Calculated properties

crystal & symmetry & theory & result \\
\hline
Ni$_{3}$Rh$_{2}$Pt$_{6}$ & P$\bar{1}$, No. 2 & DFT-r2SCAN & magnitude of the spin contribution to the nickel magnetic moment in the presence of SOC 1.03 μB; magnitude of the spin contribution to the rhodium magnetic moment in the presence of SOC 0.94 μB; magnitude of the spin contribution to the platinum magnetic moment in the presence of SOC 0.38 μB; total m$_{s}$ (with SOC) 6.92 μB per formula unit \\
K$_{2}$AuP & Cmcm, No. 63 & r²SCAN+rVV10 & electron effective mass along the c axis 0.14 m_0; effective electron mass in the a direction 0.65 m_0; m$_{e}$* along b 0.80 m_0 \\
LiScVO$_{4}$ & Imma, No. 74 & r²SCAN+U shifted to the HSE06 gap & refractive index n$_{a}$ at 589 nm 2.08; refractive index along the b axis at 589 nm 2.01; real part of the refractive index for E ∥ c at 589 nm 2.19 \\
LiAlGe & F$\bar{4}$3m, No. 216 & DFT-r2SCAN & shear modulus 58.7 GPa; modulus of elasticity in tension 134 GPa; Poisson ratio (ν) 0.14; crystal density 3.33 g/cm³; bulk modulus (K) 62.4 GPa; A$_{U}$ 0.03 \\
Bi3NbO7 & C2221 & DFT-r2SCAN & 6s-projected electron count per Bi site in the occupied bands 1.8; occupied Bi 6s band center relative to the valence band maximum -8.34 eV; 6p-projected electron count per Bi site in the occupied bands 1.3; occupied Bi 6p band center relative to the valence band maximum -3.95 eV; 4d-projected electron count per Nb site in the occupied bands 2.5; occupied Nb 4d band center relative to the valence band maximum -4.38 eV \\
LaZn2Ga2 & I4/mmm & DFT-r2SCAN & avg. Bader vol. (La) 22.9 Å3; avg. Bader vol. (Zn) 17.7 Å3; avg. Bader vol. (Ga) 19.6 Å3 \\
SrVMoO$_{6}$ & P1, No. 1 & r²SCAN+U & V local moment 0.73 μB \\
Sc4Au3Zn & R-3m & DFT-r2SCAN & unscreened Drude ħω_p 4.37 eV; minimum unscreened plasma energy over polarizations 3.90 eV; lowest-energy plasmon 12.32 eV; quasi-static Q$_{LSPR}$ (−ε$_{1}$/ε$_{2}$) at 633 nm 0.14; total solar absorptance of an opaque surface 44 %; T$_{vis}$ of a 10 nm film 47 % \\